Computed values

Formula	Case	Functional	Remark	¹⁸¹Ta principal hyperfine constant of smallest magnitude [MHz]	Principal ¹⁸¹Ta HFCC (second largest in magnitude) [MHz]	Principal ¹⁸¹Ta hyperfine coupling constant (largest in magnitude) [MHz]
monoclinic ZrO<sub>2</sub>	tantalum-on-zirconium substitution, charge 0, spin 1/2, about C1 symmetry, nucleus: Ta with 7 O at 2.01 to 2.23 Å, part of the defect and with the most spin	HSE06 hybrid DFT	transition-metal guests' couplings missed their lab check; much of the isotropic part may be the PAW potential's error; the PAW potential made test molecules' isotropic parts too large; the orbital term is left out, and may be large; the isotropic part lacks core polarization; in a test radical the isotropic part was over 25% off the all-electron value	-288	-503	-545